We ran PET-OMAD-S+D3(BJ) (machine-learned potential) on GaAl$_2$As$_3$ in P3m1, no. 156 and found that its atomic volume is 22.2 Å^3/atom.

We ran GFN1-xTB (tight binding) on ordered Si$_{0.5}$Ge$_{0.5}$ in P6$_3$/mmc, no. 194 and found that its compression modulus is 105 GPa.

We ran DFT (PBEsol) on RuCoNiSi$_6$ in P3m1, no. 156 ((0001) in-plane biaxial strain of +3%, no out-of-plane cell relaxation) and found that its mean nearest-neighbour (NN) spacing is 2.358 Å, its shortest Si–neighbor distance in the first coordination shell is 2.288 Å and its largest Si–ligand distance in the first coordination shell is 2.932 Å.

When InAlAsSb in P3m1, no. 156 is calculated with PBE+D3(BJ) (remark: without LO-TO splitting), the highest optical phonon frequency at Γ is 343 cm-1.